We ran harmonic transition-state theory on RPBE//rev-vdW-DF2 on the reaction Ru(cymene)(chd)* → Ru(cymene)* + chd* on Ru(0001) (chd: 1,3-cyclohexadiene, cymene: p-cymene) (remark: the path may rise further; only an estimate, as no saddle converged) and found that its log10 of the backward rate constant in s⁻¹ (300 °C, per site at unit coverages) is -15.0 and its log10 of the reaction probability per collision from the gas (300 °C) is -20.5.
When SiBr2I2(ads) → SiBrI2(ads) + Br(ads) on Si-terminated tetragonal WSi2(112) is calculated with harmonic transition-state theory on optB88-vdW//rev-vdW-DF2 (remark: the same calculation in rev-vdW-DF2 missed its lab check on barriers), the log10 of the backward rate constant in s⁻¹ (300 °C, per site at unit coverages) is 2.2 and the log10 of the reaction probability per collision from the gas (300 °C) is 0.0.
When the decomposition of adsorbed SiHI3 to adsorbed SiHI2 and adsorbed I on the silicon-terminated (10-11) face of hexagonal MoSi2 is calculated with harmonic transition-state theory on rev-vdW-DF2 (remark: this method missed its lab check on barriers; the surface itself rearranges; an adsorbate has partly split; the saddle is mainly another motion than the bond's breaking; further bonds break past the saddle), the log10 of the backward rate constant in s⁻¹ (300 °C, per site at unit coverages) is -1.3.
When the reaction Si2* → 2 Si* on Ni-terminated δ-Ni2Si(100) (axes b < a < c) is calculated with harmonic transition-state theory on optB88-vdW//rev-vdW-DF2 (remark: the same calculation in rev-vdW-DF2 missed its lab check on barriers; the surface itself rearranges; the saddle has no imaginary mode on a rigid slab), the log10 of the backward rate constant in s⁻¹ (300 °C, per site at unit coverages) is 9.9.
When *N2H4 + *O → *NH2NH + *OH over Mo/N-terminated β-phase Mo2N(001) is calculated with harmonic transition-state theory on RPBE//rev-vdW-DF2, the log10 of the backward rate constant in s⁻¹ (300 °C, per site at unit coverages) is 10.8.
When the breakup of surface-bound CH3CNCH3 into an adsorbed CH3NCCH2 fragment and one hydrogen adatom on the scandium/silicon-terminated (010) face of ScSi (c the shortest axis, b the longest) is calculated with harmonic transition-state theory on r2SCAN+rVV10//rev-vdW-DF2 (remark: the same calculation in rev-vdW-DF2 missed its lab check on barriers), the log10 of the backward rate constant in s⁻¹ (300 °C, per site at unit coverages) is 3.1.
When the reaction Co(CH3C(CH2)CH3)(tmeda)Cl* → Co(tmeda)Cl* + CH3C(CH2)CH3* on Al/Co-terminated CoAl(110) (tmeda: tetramethylethylenediamine) is calculated with harmonic transition-state theory on r2SCAN+rVV10//rev-vdW-DF2 (remark: the same calculation in rev-vdW-DF2 missed its lab check on barriers; the energy of spin polarization is rev-vdW-DF2's; may be too high, as its change with spin is borrowed; the barrier may be far too high, as the path may not begin at the reactant's lowest pose; no saddle, as the path falls straight to the products; the slab's lower magnetic state isn't used; further bonds break past the saddle), the log10 of the backward rate constant in s⁻¹ (300 °C, per site at unit coverages) is -1.6.
We ran harmonic transition-state theory on optB88-vdW//rev-vdW-DF2 on the reaction Mo(PhEt)* → Mo* + PhEt* on Mo(110) precovered with 8.0 O per nm² (1.12 nm² cell, PhEt: ethylbenzene) (remark: the same calculation in rev-vdW-DF2 missed its lab check on clean surfaces' barriers; the layer rearranges into a higher form than its reference, and a lower one may exist; only an estimate, as no saddle converged) and found that its log10 of the backward rate constant in s⁻¹ (300 °C, per site at unit coverages) is 1.7.
We ran harmonic transition-state theory on r2SCAN+rVV10//rev-vdW-DF2 on the dissociation of adsorbed SiCl2I2 into adsorbed SiClI2 and adsorbed Cl on the Si-terminated (021) surface of C49-TiSi2 (indexed with a < c < b) (remark: the same calculation in rev-vdW-DF2 missed its lab check on barriers; the surface itself rearranges; an adsorbate has partly split; a lower path, on which other bonds change too, may exist) and found that its log10 of the backward rate constant in s⁻¹ (300 °C, per site at unit coverages) is -6.0.
When SiI3OC(CH3)(CHC(CH3)(O))* → SiI2OC(CH3)(CHC(CH3)(O))* + I* on the Si-terminated IrSi(011) surface (b < a < c) is calculated with harmonic transition-state theory on optB88-vdW//rev-vdW-DF2 (remark: the same calculation in rev-vdW-DF2 missed its lab check on barriers; the barrier may be too low, as DFT didn't follow the whole path), the log10 of the backward rate constant in s⁻¹ (300 °C, per site at unit coverages) is -4.6 and the log10 of the reaction probability per collision from the gas (300 °C) is 0.0.
When the surface reaction SiClCH2CHCH2_ads → SiCH2CHCH2_ads + Cl_ads on NiSi(111), Ni/Si termination is calculated with harmonic transition-state theory on RPBE//rev-vdW-DF2 (remark: a pose that displaces a surface atom is lower), the log10 of the backward rate constant in s⁻¹ (300 °C, per site at unit coverages) is 7.9.
When the reaction Ta(CH3CH(CH2)CH3)Cl4* + H* → TaCl4* + CH3CH(CH3)CH3* on Al-terminated Al3Ta(110) is calculated with harmonic transition-state theory on r2SCAN+rVV10//rev-vdW-DF2 (remark: the same calculation in rev-vdW-DF2 missed its lab check on barriers; the program warned about an electronic state), the log10 of the backward rate constant in s⁻¹ (300 °C, per site at unit coverages) is -3.5.